Computed values

AlBN<sub>2</sub>, N-site O (ON) (next to 2 B) in a sheet, 1 out of 16; optB88-vdW; work function Φ: 2.15 eV
ZrNbC<sub>2</sub>(11-20) surface (space group R-3m), 8.0-Å-thick slab; optB88-vdW; work function Φ: 3.81 eV
CoCu<sub>2</sub>(0001) surface (space group P-3m1), 6.3-Å-thick slab; revPBE; work function Φ: 4.72 eV
ScS, (110)-oriented slab, thickness ≈ 9 Å, In substituted for the outermost Sc; rVV10; work function Φ: 3.83 eV
TaW(100) surface (space group Cmmm), 11.2-Å-thick slab; DFT-PBE; work function Φ: 3.99 eV
SrB<sub>6</sub>(110) surface (space group Pm-3m), 14.8-Å-thick slab; DFT-PBEsol; work function Φ: 4.93 eV [experiment: SrB6 (Pm-3m): work function 2.67 eV (thermionic emitter)]
anti-Ruddlesden-Popper Sr<sub>4</sub>Sb<sub>2</sub>O(100) surface, 7.4-Å-thick slab; DFT-PBEsol; work function Φ: 3.15 eV
HfZrC2 (space group P4/mmm), (110) surface, 7.0 Å film; DFT (LDA); work function Φ: 3.90 eV